Si dangling bond (backed by two O and one Si) with added Cl near the interface of SiO2 on Si(001) (model 2), d_int = 0.9 Å (in a-SiO2, from interface #1) / HISS (remark: one site in one model; the defect moves or rebonds away from this site; the site was built around H, so may be tight; a lower structure may be missing; not checked against measurements) / binding energy (positive if bound) relative to a free Cl atom (Fermi level at the VBM of Si): 2.37 eV / binding energy (positive if bound) relative to a free Cl atom (Fermi level at mid-gap of Si): 3.07 eV / binding energy (positive if bound) relative to a free Cl atom (Fermi level at the CBM of Si): 3.78 eV
O vacancy–Cl complex in the interface region of SiO2 on Si3N4, d_int = 0.2 Å (in a-Si3N4, from interface #1) / HISS (remark: one site in one model; the defect moves or rebonds away from this site; not checked against measurements) / binding energy (positive if bound) relative to a free Cl atom (charge +1 before and after): 4.74 eV / binding energy (positive if bound) relative to a free Cl atom (Fermi level at the VBM of amorphous Si3N4): 3.93 eV / binding energy (positive if bound) relative to a free Cl atom (Fermi level at mid-gap of amorphous Si3N4): 1.85 eV